Formula; Space group; Case; Theory; Remark; Smallest-magnitude principal value of the ⁶⁹Ga hyperfine tensor [MHz]; ⁶⁹Ga A-tensor eigenvalue of intermediate magnitude [MHz]; ⁶⁹Ga principal hyperfine coupling constant (largest in magnitude) [MHz]
α-gallium nitride; -; Li-Mn pair (LiGa–MnGa), charge +1, spin 1/2, about Cs symmetry, nucleus: Ga with 4 N at 1.92 to 2.03 Å, 3.2 Å from the atom with the most spin, mean of 2 alike; DFT-HSE06; "the ground state is unsure; may not be the lowest state of this charge; may be spin-contaminated; the isotropic part lacks core polarization"; 48.7; 49.1; 60.2
β-gallium oxide; C2/m, #12; Be-Li pair (Be_{Ga}–Liᵢ), charge +1, spin 1/2, on the Ga site with 4 O at a mean 1.84 Å, about Cs symmetry, nucleus: Ga with 4 O at 1.82 to 1.89 Å, 4.25 Å from the atom with the most spin, mean of 2 alike; DFT-HSE06; the isotropic part lacks core polarization; -4.07; -6.95; -7.42
IGZO; P2/m, #10; Li-Sn pair (LiZn–SnGa), Ga and Zn ordered in rows, charge +1, spin 1/2, about C1 symmetry, nucleus: Ga with 5 O at 1.85 to 2.12 Å, 1.97 Å from the atom with the most spin; DFT-HSE06; the isotropic part lacks core polarization; -63.5; -65.0; -67.4
rutile germanium dioxide; -; Ga-Ga pair (GaGe–GaGe), charge 0, spin 1, about Cs symmetry, nucleus: Ga with 6 O at 1.89 to 2.06 Å, part of the defect, 2.06 Å from the atom with the most spin; DFT-HSE06; the isotropic part lacks core polarization; -18.7; -19.2; -19.3
zinc blende gallium arsenide; -; N-Sn pair (NAs–SnGa), charge 0, spin 1/2, about C3v symmetry, nucleus: Ga with 4 As at 2.45 to 2.46 Å, 6.47 Å from the atom with the most spin, mean of 3 alike; DFT-HSE06; the isotropic part lacks core polarization; 79.3; 81.1; 93.4
monoclinic ZrO2; P21/c; Ga on Zr's site next to Ta on Zr's site, charge +1, spin 1/2, about C1 symmetry, nucleus: Ga with 6 O at 1.91 to 2.15 Å, part of the defect, 2.15 Å from the atom with the most spin; DFT-HSE06; "a lower, rearranged state exists; the isotropic part lacks core polarization"; -42.1; -42.8; -44.6